Simulation summary

Calculations on the hydrogen interstitial (H_i) in the vicinity of the bixbyite In2O3(001)–amorphous Al2O3 interface (0.9 Å into the bixbyite In2O3 from interface 1, bonded to 1 O at charge +1, bonded to 1 Al + 1 In at charge -1) with HSE06 hybrid DFT (remark: one site in one model; one charge is only metastable; includes a wider rearrangement of the stack; its depth differs with its charge; this method missed its lab check; includes rebonding) yield a vertical level above valence band of bixbyite In2O3 (charge 0 to +1) of 0.39 eV, a Franck-Condon relaxation energy in charge state +1 after the vertical transition from 0 of 5.92 eV and a ΔQ (+1/0) of 17.1 amu^½ Å.